Relaxed structures from a DFT study of CH3 adsorbed on Al/Ir-terminated IrAl(110) precovered with 2.9 PF3 per nm²

They can include metastable forms and reference structures, such as a clean host or a free molecule. Learned potentials proposed many of the starting structures, and made any amorphous part.

A slab (Al32CF9H3Ir32P3), relaxed in rev-vdW-DF2 with the first 32 atoms held:
80
Lattice="10.4141 0 0 -3.4714 9.8185 0 0 0 22.5" pbc="T T F"
Ir 0.868 1.227 6
Al 3.471 1.227 6
Ir 6.075 1.227 6
Al 8.678 1.227 6
Al 0 3.682 6
Ir 2.603 3.682 6
Al 5.207 3.682 6
Ir 7.81 3.682 6
Ir -0.868 6.136 6
Al 1.736 6.136 6
Ir 4.339 6.136 6
Al 6.943 6.136 6
Al -1.736 8.591 6
Ir 0.868 8.591 6
Al 3.471 8.591 6
Ir 6.075 8.591 6
Al 0 0 8.126
Ir 2.603 0 8.126
Al 5.207 0 8.126
Ir 7.81 0 8.126
Ir -0.868 2.455 8.126
Al 1.736 2.455 8.126
Ir 4.339 2.455 8.126
Al 6.943 2.455 8.126
Al -1.736 4.909 8.126
Ir 0.868 4.909 8.126
Al 3.471 4.909 8.126
Ir 6.075 4.909 8.126
Ir -2.603 7.364 8.126
Al 0 7.364 8.126
Ir 2.603 7.364 8.126
Al 5.207 7.364 8.126
Ir 0.847 1.241 10.24
Ir 6.073 1.228 10.196
Ir 2.604 3.681 10.196
Ir -0.867 6.137 10.195
Ir 0.887 8.576 10.24
Ir 6.074 8.592 10.196
Al 3.47 1.226 10.276
Al 8.673 1.222 10.267
Al 0.005 3.689 10.265
Al 5.202 3.676 10.264
Ir 7.81 3.683 10.267
Al 1.732 6.13 10.267
Ir 4.339 6.137 10.267
Al 6.946 6.142 10.266
Al -1.735 8.593 10.277
Al 3.475 8.599 10.266
Ir 7.808 0.004 12.277
Ir 4.345 2.462 12.277
Ir 0.87 4.909 12.276
Ir 7.805 7.356 12.278
Ir 2.616 0.014 12.389
Al 5.209 0.026 12.441
Al 6.903 2.423 12.429
Al 1.76 2.463 12.443
Al -1.691 4.945 12.428
Al 3.454 4.861 12.429
Al -0.043 7.365 12.435
Al 5.225 7.419 12.428
Al -3.454 9.779 12.439
Ir 9.543 2.443 12.491
Ir 6.084 4.922 12.491
Ir 2.593 7.356 12.491
C 2.674 0.087 14.573
P 6.194 5.089 14.649
P 9.469 2.292 14.652
P 2.463 7.235 14.652
H 2.275 1.034 14.957
H -1.397 9.081 14.977
H 0.228 9.815 14.95
F -0.332 1.021 15.372
F 8.076 2.257 15.402
F 7.603 5.047 15.374
F 2.898 5.911 15.402
F 5.683 6.405 15.369
F 1.056 7.38 15.367
F -0.247 3.383 15.547
F 5.456 4.048 15.569
F 3.25 8.26 15.551

A slab (Al32CF9H3Ir32P3), relaxed in rev-vdW-DF2 with the first 32 atoms held:
80
Lattice="10.4141 0 0 -3.4714 9.8185 0 0 0 22.5" pbc="T T F"
Ir 0.868 1.227 6
Al 3.471 1.227 6
Ir 6.075 1.227 6
Al 8.678 1.227 6
Al 0 3.682 6
Ir 2.603 3.682 6
Al 5.207 3.682 6
Ir 7.81 3.682 6
Ir -0.868 6.136 6
Al 1.736 6.136 6
Ir 4.339 6.136 6
Al 6.943 6.136 6
Al -1.736 8.591 6
Ir 0.868 8.591 6
Al 3.471 8.591 6
Ir 6.075 8.591 6
Al 0 0 8.126
Ir 2.603 0 8.126
Al 5.207 0 8.126
Ir 7.81 0 8.126
Ir -0.868 2.455 8.126
Al 1.736 2.455 8.126
Ir 4.339 2.455 8.126
Al 6.943 2.455 8.126
Al -1.736 4.909 8.126
Ir 0.868 4.909 8.126
Al 3.471 4.909 8.126
Ir 6.075 4.909 8.126
Ir -2.603 7.364 8.126
Al 0 7.364 8.126
Ir 2.603 7.364 8.126
Al 5.207 7.364 8.126
Ir 0.88 1.218 10.238
Ir 6.071 1.225 10.193
Ir 2.557 3.718 10.234
Ir 7.798 3.691 10.238
Ir -0.819 6.105 10.234
Ir 4.394 6.102 10.23
Ir 0.817 8.631 10.23
Al 3.465 8.582 10.237
Ir 6.074 8.587 10.193
Al 3.471 1.249 10.27
Al 8.672 1.218 10.281
Al -0.01 3.668 10.311
Al 5.201 3.667 10.27
Al 6.964 6.144 10.27
Al 1.756 6.165 10.272
Al -1.748 8.581 10.27
Ir 4.328 2.461 12.275
Ir -2.594 7.357 12.276
Ir 2.633 7.405 12.256
Ir 4.303 9.769 12.262
Al 6.93 2.394 12.426
Ir 9.508 2.402 12.411
Al 1.717 2.46 12.423
Al -1.724 4.896 12.423
Al 3.482 4.932 12.406
Al 0.017 7.38 12.405
Al 6.889 9.787 12.427
Ir 2.582 0.013 12.495
Al 5.226 0.009 12.5
Ir 0.892 4.942 12.523
Ir 6.095 4.893 12.496
Al 5.209 7.386 12.502
C 9.366 2.19 14.578
P 6.012 4.835 14.662
P 0.983 5.066 14.693
P -0.91 9.727 14.661
H 8.76 1.316 14.852
H -0.054 2.066 15.021
H 8.9 3.077 15.024
F 6.336 3.488 15.423
F 4.658 5.154 15.416
F 1.798 6.215 15.39
F -0.185 8.533 15.404
F -2.287 9.615 15.43
F 3.178 1.082 15.512
F 1.589 3.863 15.519
F -0.35 5.233 15.525
F 6.943 5.781 15.51

A slab (Al32CF9H3Ir32P3), relaxed in rev-vdW-DF2 with the first 32 atoms held:
80
Lattice="10.4141 0 0 -3.4714 9.8185 0 0 0 22.5" pbc="T T F"
Ir 0.868 1.227 6
Al 3.471 1.227 6
Ir 6.075 1.227 6
Al 8.678 1.227 6
Al 0 3.682 6
Ir 2.603 3.682 6
Al 5.207 3.682 6
Ir 7.81 3.682 6
Ir -0.868 6.136 6
Al 1.736 6.136 6
Ir 4.339 6.136 6
Al 6.943 6.136 6
Al -1.736 8.591 6
Ir 0.868 8.591 6
Al 3.471 8.591 6
Ir 6.075 8.591 6
Al 0 0 8.126
Ir 2.603 0 8.126
Al 5.207 0 8.126
Ir 7.81 0 8.126
Ir -0.868 2.455 8.126
Al 1.736 2.455 8.126
Ir 4.339 2.455 8.126
Al 6.943 2.455 8.126
Al -1.736 4.909 8.126
Ir 0.868 4.909 8.126
Al 3.471 4.909 8.126
Ir 6.075 4.909 8.126
Ir -2.603 7.364 8.126
Al 0 7.364 8.126
Ir 2.603 7.364 8.126
Al 5.207 7.364 8.126
Ir 0.822 1.259 10.229
Ir 6.03 1.258 10.23
Ir 2.647 3.652 10.231
Ir 7.854 3.65 10.229
Ir -0.912 6.169 10.231
Ir 4.312 6.155 10.2
Ir 0.897 8.57 10.201
Ir 6.118 8.56 10.229
Al 3.46 1.211 10.268
Al 8.665 1.21 10.27
Al 0.013 3.702 10.267
Al 5.219 3.701 10.269
Al 1.729 6.128 10.283
Al 6.931 6.121 10.269
Al -1.722 8.609 10.267
Al 3.478 8.601 10.284
Ir 2.604 0.004 12.268
Ir 7.814 0.009 12.277
Ir 0.864 4.909 12.274
Ir 6.069 4.918 12.269
Al 1.726 2.456 12.422
Al 6.931 2.459 12.423
Al 3.468 4.941 12.445
Al 8.676 4.905 12.421
Al 0.026 7.377 12.45
Ir 2.596 7.367 12.415
Al 5.17 7.359 12.435
Al -3.47 9.812 12.424
Al 1.737 9.784 12.44
Ir 4.332 2.456 12.502
Ir 9.543 2.456 12.505
Ir -2.603 7.365 12.502
C 2.71 7.283 14.594
P 4.291 2.387 14.67
P 9.499 2.391 14.673
P 7.76 7.3 14.669
H 3.576 6.706 14.946
H 1.805 6.809 14.994
H 2.799 8.299 14.998
F -0.364 1.117 15.433
F 4.966 1.178 15.436
F 2.903 2.342 15.429
F 8.115 2.484 15.434
F 8.207 5.985 15.428
F 6.391 7.506 15.434
F -0.147 3.478 15.513
F 4.942 3.55 15.511
F -1.795 8.318 15.511

A slab (Al32CF9H3Ir32P3), relaxed in rev-vdW-DF2 with the first 32 atoms held:
80
Lattice="10.4141 0 0 -3.4714 9.8185 0 0 0 22.5" pbc="T T F"
Ir 0.868 1.227 6
Al 3.471 1.227 6
Ir 6.075 1.227 6
Al 8.678 1.227 6
Al 0 3.682 6
Ir 2.603 3.682 6
Al 5.207 3.682 6
Ir 7.81 3.682 6
Ir -0.868 6.136 6
Al 1.736 6.136 6
Ir 4.339 6.136 6
Al 6.943 6.136 6
Al -1.736 8.591 6
Ir 0.868 8.591 6
Al 3.471 8.591 6
Ir 6.075 8.591 6
Al 0 0 8.126
Ir 2.603 0 8.126
Al 5.207 0 8.126
Ir 7.81 0 8.126
Ir -0.868 2.455 8.126
Al 1.736 2.455 8.126
Ir 4.339 2.455 8.126
Al 6.943 2.455 8.126
Al -1.736 4.909 8.126
Ir 0.868 4.909 8.126
Al 3.471 4.909 8.126
Ir 6.075 4.909 8.126
Ir -2.603 7.364 8.126
Al 0 7.364 8.126
Ir 2.603 7.364 8.126
Al 5.207 7.364 8.126
Ir 0.919 1.188 10.23
Ir 6.075 1.232 10.193
Al 8.684 1.236 10.237
Ir 2.554 3.714 10.234
Ir 7.756 3.716 10.23
Ir -0.822 6.101 10.234
Ir 4.351 6.128 10.238
Ir 0.855 8.6 10.238
Ir 6.079 8.593 10.193
Al 3.484 1.238 10.27
Al -0.02 3.654 10.272
Al 5.186 3.675 10.27
Al 1.746 6.151 10.311
Al 6.948 6.152 10.27
Al -1.735 8.569 10.27
Al 3.478 8.6 10.281
Ir 7.846 0.05 12.262
Ir 9.517 2.413 12.255
Ir 4.33 2.463 12.275
Ir -2.593 7.357 12.276
Al 5.26 0.031 12.426
Al 1.718 2.438 12.405
Al 3.46 4.924 12.424
Al 8.668 4.887 12.406
Al 0.018 7.357 12.423
Ir 2.642 7.417 12.411
Al 5.219 7.425 12.427
Al 6.941 2.433 12.501
Ir 0.844 4.876 12.523
Ir 6.056 4.925 12.496
Ir -0.846 9.805 12.496
Al 6.923 9.809 12.501
C 2.779 7.634 14.577
P 2.649 0.089 14.661
P 0.757 4.75 14.693
P 6.142 4.981 14.661
H 3.393 8.502 14.851
H 3.233 6.743 15.025
H 1.785 7.77 15.019
F 4.025 0.235 15.426
F 1.895 1.262 15.41
F -0.055 3.599 15.391
F 7.507 4.695 15.41
F 5.787 6.318 15.427
F 5.238 4.011 15.511
F 2.094 4.581 15.521
F 0.154 5.952 15.524
F -1.406 8.717 15.512

A slab (Al32CF9H3Ir32P3), relaxed in rev-vdW-DF2 with the first 32 atoms held:
80
Lattice="10.4141 0 0 -3.4714 9.8185 0 0 0 22.5" pbc="T T F"
Ir 0.868 1.227 6
Al 3.471 1.227 6
Ir 6.075 1.227 6
Al 8.678 1.227 6
Al 0 3.682 6
Ir 2.603 3.682 6
Al 5.207 3.682 6
Ir 7.81 3.682 6
Ir -0.868 6.136 6
Al 1.736 6.136 6
Ir 4.339 6.136 6
Al 6.943 6.136 6
Al -1.736 8.591 6
Ir 0.868 8.591 6
Al 3.471 8.591 6
Ir 6.075 8.591 6
Al 0 0 8.126
Ir 2.603 0 8.126
Al 5.207 0 8.126
Ir 7.81 0 8.126
Ir -0.868 2.455 8.126
Al 1.736 2.455 8.126
Ir 4.339 2.455 8.126
Al 6.943 2.455 8.126
Al -1.736 4.909 8.126
Ir 0.868 4.909 8.126
Al 3.471 4.909 8.126
Ir 6.075 4.909 8.126
Ir -2.603 7.364 8.126
Al 0 7.364 8.126
Ir 2.603 7.364 8.126
Al 5.207 7.364 8.126
Ir 0.823 1.26 10.229
Ir 6.029 1.258 10.231
Ir 2.647 3.652 10.23
Ir 7.855 3.651 10.229
Ir -0.912 6.168 10.23
Ir 4.312 6.156 10.2
Ir 0.897 8.571 10.201
Ir 6.118 8.56 10.231
Al 3.459 1.208 10.267
Al 8.663 1.208 10.268
Al 0.012 3.7 10.27
Al 5.218 3.698 10.269
Al 1.728 6.127 10.284
Al 6.929 6.119 10.269
Al -1.724 8.607 10.268
Al 3.477 8.6 10.283
Ir 7.809 0.003 12.274
Ir 0.86 4.903 12.277
Ir 6.064 4.912 12.269
Ir -0.872 9.816 12.268
Al 10.409 0.008 12.422
Al 1.742 2.455 12.424
Al 6.946 2.458 12.421
Al 3.463 4.946 12.435
Al 8.67 4.919 12.423
Al 0.033 7.374 12.44
Ir 2.598 7.369 12.415
Al 5.176 7.356 12.445
Al 1.732 9.789 12.449
Ir 4.339 2.453 12.502
Ir 9.544 2.457 12.505
Ir 7.807 7.37 12.502
C 2.703 7.292 14.594
P -0.825 2.518 14.673
P 4.382 2.524 14.669
P -2.555 7.431 14.67
H 3.57 6.718 14.949
H 1.799 6.814 14.991
H 2.785 8.309 14.998
F 0.558 2.425 15.435
F 5.77 2.542 15.428
F 3.732 3.748 15.433
F 9.037 3.791 15.435
F -1.189 7.205 15.435
F -2.982 8.752 15.429
F 3.707 1.376 15.511
F 8.82 1.43 15.511
F 6.985 6.425 15.51

A slab (Al32F9Ir32P3), relaxed in rev-vdW-DF2 with the first 32 atoms held:
76
Lattice="10.4141 0 0 -3.4714 9.8185 0 0 0 22.5" pbc="T T F"
Ir 0.868 1.227 6
Al 3.471 1.227 6
Ir 6.075 1.227 6
Al 8.678 1.227 6
Al 0 3.682 6
Ir 2.603 3.682 6
Al 5.207 3.682 6
Ir 7.81 3.682 6
Ir -0.868 6.136 6
Al 1.736 6.136 6
Ir 4.339 6.136 6
Al 6.943 6.136 6
Al -1.736 8.591 6
Ir 0.868 8.591 6
Al 3.471 8.591 6
Ir 6.075 8.591 6
Al 0 0 8.126
Ir 2.603 0 8.126
Al 5.207 0 8.126
Ir 7.81 0 8.126
Ir -0.868 2.455 8.126
Al 1.736 2.455 8.126
Ir 4.339 2.455 8.126
Al 6.943 2.455 8.126
Al -1.736 4.909 8.126
Ir 0.868 4.909 8.126
Al 3.471 4.909 8.126
Ir 6.075 4.909 8.126
Ir -2.603 7.364 8.126
Al 0 7.364 8.126
Ir 2.603 7.364 8.126
Al 5.207 7.364 8.126
Ir 0.821 1.26 10.232
Ir 6.027 1.257 10.231
Ir 7.857 3.648 10.232
Ir 2.651 3.651 10.232
Al 1.736 6.137 10.249
Ir 4.343 6.134 10.196
Ir -0.913 6.171 10.232
Ir 0.864 8.593 10.196
Ir 6.119 8.556 10.231
Al 3.458 1.216 10.274
Al 8.662 1.204 10.277
Al 0.018 3.707 10.274
Al 5.222 3.696 10.273
Al 6.936 6.119 10.274
Al -1.727 8.61 10.273
Al 3.471 8.591 10.251
Ir 2.597 0.009 12.279
Ir 0.894 4.947 12.263
Ir 6.086 4.907 12.279
Ir 2.602 7.362 12.27
Ir 4.316 9.786 12.267
Al 6.935 2.436 12.419
Al 1.728 2.474 12.417
Al -1.715 4.908 12.417
Al 6.928 9.804 12.419
Ir 4.337 2.456 12.503
Ir 9.545 2.453 12.504
Al 3.474 4.954 12.488
Al 5.159 7.348 12.481
Ir -2.601 7.362 12.503
Al 0.041 7.382 12.488
Al 1.737 9.768 12.481
P 4.291 2.401 14.672
P 9.5 2.388 14.674
P 7.777 7.298 14.672
F -0.355 1.117 15.432
F 4.951 1.195 15.449
F 2.899 2.375 15.423
F 8.114 2.469 15.432
F 8.222 5.978 15.423
F 6.418 7.511 15.448
F -0.156 3.481 15.512
F 4.95 3.566 15.502
F -1.764 8.311 15.503
